MACE-MPA-0 (machine-learned potential) predicts that the (1 0 0) face of monoclinic ordered Sn0.4Ge0.6 in C2/m (12.5-Å-thick slab passivated with hydrogen) has a surface energy relative to the bulk and H2 molecules of 0.374 J/m².